Simulation summary

Q: What does r2SCAN + T-matrix and Boltzmann transport give for a Ta$_{\mathrm{C}}$ center in 4H-CSi (4H phase, Ta displaced from the quasi-cubic C site on relaxation, +1 charge state, 1×10²⁰ defects per cm³, without phonon-electron scattering, isotropic average) (remark: this method missed its lab check on dopants that give free carriers; the defect's scattering is probably a little low)?
A: The lattice thermal conductivity κ$_{L}$ at room temperature including only the force-constant perturbation of the defect is 197 W/mK.